Computed values

Calculations on gallium titanium tantalum oxide (GaTiTaO₆) [P4₂nm, no. 102] (at 7.5 GPa) with DFT (PBE) yield a calculated bandgap energy of 1.83 eV. Calculations on lithium bismuthide [P6₃/mmc, no. 194] (+0.8% uniaxial strain along [11-20]) with vdW-DF-C09 yield an energy difference ΔE with respect to the unstrained lattice of 0.292 meV per atom and a σ_uniaxial (tensile > 0) of 0.542 GPa. Calculations on intermetallic YSn₃ [Fm-3m, no. 225] (on the lattice of YCd3) with r2SCAN meta-GGA (remark: doubtful) yield a Fermi-surface average of vF of 6.602 10⁵ m/s. Calculations on a two-dimensional structure of carbon (+3% biaxial strain in its plane) with DFT (PBE) (remark: doubtful) yield a work function φ of 4.56 eV. With DFT-LDA, we obtain for Cr4GaTlC2 [P-6m2] a D(E) averaged from about 0.2 eV below to about 0.2 eV above EF of 0.977 states/eV per atom. With MACE-MPA-0 (machine-learned potential), we obtain for Pb4Bi2O9 [P-3m1] a frequency of the lowest Γ-point optical mode (negative values denote imaginary frequencies) of -158.6 cm^-1. With r2SCAN+D4, we obtain for CdHgS2 [R3m] a cell volume per atom of 25.4 A^3/atom. Calculations on CaGeH₄ [P-6m2, no. 187] with DFT-LDA yield a D(E) averaged from about 0.2 eV below to about 0.2 eV above EF of 0.095 states/eV per atom. Calculations on yttrium niobate [P2₁, no. 4] (-2.4% biaxial strain in the (100) plane) with MACE-MPA-0 (machine-learned potential) yield an energy difference ΔE with respect to the unstrained lattice of 12.84 meV per atom and an avg. in-plane stress (+ = tension) of -6.817 GPa. Calculations on CoZnO2 [P3m1] (-1% biaxial strain in the (0001) plane) with DFT (PBEsol) (remark: not the ground state) yield a magnetization M of 0.71 μ_B/atom. With r2SCAN meta-GGA, we obtain for half-Heusler MnNiSb [F-43m] a magnetization M of 1.35 μ_B/atom. Experimentally, it has a saturation moment per atom of 1.3 μB (half-Heusler, approximate value). Calculations on ordered Hf₀.₅Zr₀.₅O₂ [Pmmn, no. 59] with DFT (PBEsol) yield a formation energy per atom of -3.59 eV/atom. With DFT (PBEsol), we obtain for Na5MnO5 [C2/c] (spins ferromagnetic) a length of lattice vector a of 6.112 angstrom, a b lattice parameter of 10.04 angstrom, a c-axis lattice parameter of 9.723 angstrom, a density ρ of 2.914 g cm⁻³, a nearest-neighbor distance averaged over all atoms of 1.997 angstrom and a β (conventional cell) of 107.4 deg. Calculations on intermetallic MoCr₂ [Fd-3m, no. 227] (on the lattice of TaCr2) with DFT (PBE) yield a D(E) averaged from about 0.2 eV below to about 0.2 eV above EF of 1.688 states/eV per atom and a largest on-site spin moment of 0.001 μ_B. With DFT-LDA, we obtain for a two-dimensional structure of GaBCO (on the lattice of AlBCO) (remark: without LO-TO splitting) a highest-frequency Γ mode without LO–TO splitting of 1088 cm^-1. With SevenNet-0+D3(BJ) (machine-learned potential), we obtain for scandium indium oxide (ScIn₃O₆) [P-3m1, no. 164] (-0.8% uniaxial strain along [11-20]) a cell volume per atom of 13.4 A^3/atom.